Calculated properties

amorphous InGaZnO4, O atom (neighbours Ga at 1.82 Å (which has 3 O), Ga at 1.84 Å (4 O), Zn at 1.99 Å (4 O); 3.09 Å from the defect) at an O vacancy (charge +1; the missing O was bonded to 1 In, 1 Ga and 2 Zn; nearest metals Ga at 1.9 Å, Zn at 2.0 Å, In at 2.5 Å, Zn at 2.6 Å and Zn at 3.3 Å) by LAK on r2SCAN geometries (remark: not checked against measurements; a learned potential made the glass; it may ionize in a larger cell; this form is never the stable one in HSE06) → Fermi contact coupling A_iso of ¹⁷O -39.8 MHz, principal ¹⁷O hyperfine coupling constant of smallest magnitude -32.7 MHz, intermediate-magnitude principal component of the oxygen-17 hyperfine interaction -32.9 MHz, largest-magnitude principal component of the oxygen-17 hyperfine interaction -53.7 MHz
amorphous 2:3:1 indium-gallium-zinc oxide, O atom (neighbours Ga at 1.84 Å (which has 4 O), Ga at 1.85 Å (4 O), In at 2.16 Å (4 O); 2.43 Å from the defect) at an O vacancy (charge +1; the missing O was bonded to 2 In and 1 Ga; nearest metals In at 2.3 Å, In at 2.4 Å, Ga at 2.9 Å, In at 3.0 Å and Zn at 3.4 Å) by DFT-r2SCAN (remark: not checked against measurements; a learned potential made the glass; it may ionize in a larger cell; this form is never the stable one in HSE06) → Fermi contact coupling A_iso of ¹⁷O -115 MHz, principal ¹⁷O hyperfine coupling constant of smallest magnitude -108 MHz, intermediate-magnitude principal component of the oxygen-17 hyperfine interaction -108 MHz, largest-magnitude principal component of the oxygen-17 hyperfine interaction -128 MHz
amorphous In-Ga-Zn oxide (In:Ga:Zn = 1:3:2), O atom (neighbours Ga at 1.85 Å (which has 4 O), Ga at 1.96 Å (5 O), In at 2.17 Å (4 O); 3.23 Å from the defect) at an O vacancy (charge +1; the missing O was bonded to 2 In and 2 Zn; nearest metals In at 2.0 Å, Zn at 2.1 Å, Zn at 2.3 Å, In at 2.8 Å and Zn at 3.2 Å) by DFT-r2SCAN (remark: not checked against measurements; a learned potential made the glass; this form is never the stable one in HSE06) → Fermi contact coupling A_iso of ¹⁷O -63.9 MHz, principal ¹⁷O hyperfine coupling constant of smallest magnitude -47.6 MHz, intermediate-magnitude principal component of the oxygen-17 hyperfine interaction -47.8 MHz, largest-magnitude principal component of the oxygen-17 hyperfine interaction -96.4 MHz
amorphous Ga2O3, O atom (neighbours Ga at 1.89 Å (which has 5 O), Ga at 1.89 Å (4 O), Ga at 1.94 Å (4 O); 2.77 Å from the defect) at an O vacancy (charge +1; the missing O was bonded to 3 Ga; nearest metals Ga at 1.7 Å, Ga at 2.1 Å, Ga at 2.4 Å, Ga at 2.6 Å and Ga at 3.3 Å) by HSE06 on r2SCAN geometries (remark: not checked against measurements; a learned potential made the glass; this form is never the stable one in HSE06) → Fermi contact coupling A_iso of ¹⁷O -73.0 MHz, principal ¹⁷O hyperfine coupling constant of smallest magnitude -62.2 MHz, intermediate-magnitude principal component of the oxygen-17 hyperfine interaction -62.7 MHz, largest-magnitude principal component of the oxygen-17 hyperfine interaction -94.0 MHz
amorphous In-Ga-Zn oxide (In:Ga:Zn = 4:1:1), O atom (neighbours Zn at 1.97 Å (which has 4 O), In at 2.09 Å (5 O), In at 2.09 Å (3 O); 3.5 Å from the defect) at an O vacancy holding one H (charge 0; as H on metal; the missing O was bonded to 1 In and 2 Ga; nearest metals In at 1.9 Å, Zn at 2.0 Å, In at 2.4 Å, In at 2.5 Å and Ga at 3.4 Å) by DFT-r2SCAN (remark: not checked against measurements; a learned potential made the glass; the structure isn't a minimum in HSE06; this form is never the stable one in HSE06) → Fermi contact coupling A_iso of ¹⁷O -35.3 MHz, principal ¹⁷O hyperfine coupling constant of smallest magnitude -22.9 MHz, intermediate-magnitude principal component of the oxygen-17 hyperfine interaction -23.3 MHz, largest-magnitude principal component of the oxygen-17 hyperfine interaction -59.7 MHz
amorphous Ga-Zn mixed oxide with a molar Ga-to-Zn ratio of 5:1, O atom (neighbours Ga at 1.86 Å (which has 4 O), Ga at 1.89 Å (3 O), Ga at 1.90 Å (4 O); 2.96 Å from the defect) at an O vacancy (charge +1; the missing O was bonded to 2 Ga and 2 Zn; nearest metals Ga at 1.8 Å, Zn at 2.0 Å, Zn at 2.2 Å, Ga at 2.3 Å and Ga at 3.2 Å) by LAK on r2SCAN geometries (remark: not checked against measurements; a learned potential made the glass; this form is never the stable one in HSE06) → Fermi contact coupling A_iso of ¹⁷O -70.0 MHz, principal ¹⁷O hyperfine coupling constant of smallest magnitude -61.1 MHz, intermediate-magnitude principal component of the oxygen-17 hyperfine interaction -61.3 MHz, largest-magnitude principal component of the oxygen-17 hyperfine interaction -87.7 MHz
amorphous 1:1:2 indium-gallium-zinc oxide, O atom (neighbours Zn at 1.95 Å (which has 4 O), In at 2.18 Å (4 O), In at 2.19 Å (6 O), In at 2.23 Å (5 O); 2.85 Å from the defect) at an O vacancy (charge +1; the missing O was bonded to 2 In and 2 Zn; nearest metals Zn at 1.9 Å, In at 2.0 Å, In at 2.5 Å, Zn at 3.0 Å and Ga at 3.4 Å) by HSE06 on r2SCAN geometries (remark: not checked against measurements; a learned potential made the glass; this form is never the stable one in HSE06) → Fermi contact coupling A_iso of ¹⁷O -60.8 MHz, principal ¹⁷O hyperfine coupling constant of smallest magnitude -51.1 MHz, intermediate-magnitude principal component of the oxygen-17 hyperfine interaction -51.1 MHz, largest-magnitude principal component of the oxygen-17 hyperfine interaction -80.2 MHz
amorphous In-Ga mixed oxide with a molar In-to-Ga ratio of 1:5, O atom (neighbours Ga at 1.85 Å (which has 4 O), Ga at 1.90 Å (3 O), Ga at 1.96 Å (5 O); 3.2 Å from the defect) at an O vacancy holding one H (charge 0; as H on metal; the missing O was bonded to 1 In and 3 Ga; nearest metals Ga at 1.9 Å, Ga at 2.1 Å, In at 2.3 Å, Ga at 2.3 Å and In at 3.5 Å) by HSE06 on r2SCAN geometries (remark: not checked against measurements; a learned potential made the glass; it may ionize in a larger cell; this form is never the stable one in HSE06) → Fermi contact coupling A_iso of ¹⁷O -113 MHz, principal ¹⁷O hyperfine coupling constant of smallest magnitude -104 MHz, intermediate-magnitude principal component of the oxygen-17 hyperfine interaction -104 MHz, largest-magnitude principal component of the oxygen-17 hyperfine interaction -130 MHz
amorphous 1:2:1 indium-gallium-zinc oxide, O atom (neighbours Ga at 1.88 Å (which has 4 O), Ga at 1.94 Å (4 O), In at 2.19 Å (5 O), In at 2.43 Å (5 O); 2.96 Å from the defect) at an O vacancy holding one H (charge 0; as H on metal; the missing O was bonded to 3 In and 1 Ga; nearest metals Ga at 2.2 Å, In at 2.4 Å, In at 2.5 Å, In at 2.6 Å and Zn at 3.1 Å) by LAK on r2SCAN geometries (remark: not checked against measurements; a learned potential made the glass; it may ionize in a larger cell; this form is never the stable one in HSE06) → Fermi contact coupling A_iso of ¹⁷O -113 MHz, principal ¹⁷O hyperfine coupling constant of smallest magnitude -102 MHz, intermediate-magnitude principal component of the oxygen-17 hyperfine interaction -103 MHz, largest-magnitude principal component of the oxygen-17 hyperfine interaction -135 MHz
amorphous 5:1:6 indium-gallium-zinc oxide, O atom (neighbours Zn at 2.05 Å (which has 4 O), In at 2.09 Å (5 O), In at 2.19 Å (4 O); 2.15 Å from the defect) at an O vacancy (charge +1; the missing O was bonded to 4 In; nearest metals In at 1.7 Å, In at 2.2 Å, In at 2.3 Å, In at 2.4 Å and Zn at 3.7 Å) by DFT-r2SCAN (remark: not checked against measurements; a learned potential made the glass; it may ionize in a larger cell; this form is never the stable one in HSE06) → Fermi contact coupling A_iso of ¹⁷O -81.0 MHz, principal ¹⁷O hyperfine coupling constant of smallest magnitude -71.0 MHz, intermediate-magnitude principal component of the oxygen-17 hyperfine interaction -71.0 MHz, largest-magnitude principal component of the oxygen-17 hyperfine interaction -99.0 MHz